Pb3H4Br2 (space group P-3m1, No. 164)
functional: HSE06+BSE
Eb (lowest direct exciton): 0.420 eV
spectral position of the lowest-energy bright exciton: 2.386 eV

KLa2NbO6 (space group C2/m, No. 12)
functional: HSE06+BSE
remark: doubtful
Eb (lowest direct exciton): 0.878 eV
spectral position of the lowest-energy bright exciton: 4.410 eV
index of refraction at 589 nm (excitons included): 2.081

BNH5I (space group Cmc2_1, No. 36)
functional: HSE06+BSE
Eb (lowest direct exciton): 1.380 eV
spectral position of the lowest-energy bright exciton: 4.524 eV
photon energy at which the absorption coefficient reaches 10 μm⁻¹: 4.709 eV
optical reflectance for 589 nm light: 9.993 %
refractive index at a wavelength of 589 nm: 1.925

Zr3TiO8 (space group P-43m), +2.4% biaxial strain in the (001) plane, other dimensions held
functional: HSE06+BSE
Eb (lowest direct exciton): 0.583 eV
spectral position of the lowest-energy bright exciton: 4.497 eV
index of refraction at 589 nm (excitons included): 2.363

C10H18Br2N4S2Sn (space group P-1), at 3 GPa
functional: HSE06+BSE
Eb (lowest direct exciton): 0.936 eV
spectral position of the lowest-energy bright exciton: 3.691 eV
index of refraction at 589 nm (excitons included): 2.163

monoclinic benzene (C6H6), at 3 GPa
functional: HSE06+BSE
Eb (lowest direct exciton): 1.551 eV
index of refraction at 589 nm (excitons included): 1.980

carbon dioxide-III (space group Cmce, No. 64)
functional: HSE06+BSE
Eb (lowest direct exciton): 4.911 eV
index of refraction at 589 nm (excitons included): 1.496
measured: CO2 (solid, Pa-3): refractive index = 1.41 (at 589 nm)

C4H5BrN2O (space group P-1), -2% biaxial strain in the (001) plane
functional: HSE06+BSE
Eb (lowest direct exciton): 1.620 eV
spectral position of the lowest-energy bright exciton: 3.847 eV
index of refraction at 589 nm (excitons included): 1.830

MgCdH4F8 (space group F222)
functional: HSE06+BSE
Eb (lowest direct exciton): 1.546 eV
spectral position of the lowest-energy bright exciton: 6.380 eV
index of refraction at 589 nm (excitons included): 1.498

Y2O2Te (space group I4/mmm), -1% biaxial strain in the (110) plane
functional: HSE06+BSE
Eb (lowest direct exciton): 0.366 eV
spectral position of the lowest-energy bright exciton: 2.639 eV
index of refraction at 589 nm (excitons included): 2.951

chlorine (space group Cmce, No. 64), +2.25% uniaxial strain along [100]
functional: G0W0+BSE
Eb (lowest direct exciton): 3.373 eV

NaScAs2O7 (space group C2, No. 5), +2% biaxial strain in the (001) plane
functional: HSE06+BSE
Eb (lowest direct exciton): 1.054 eV
spectral position of the lowest-energy bright exciton: 4.677 eV
index of refraction at 589 nm (excitons included): 1.882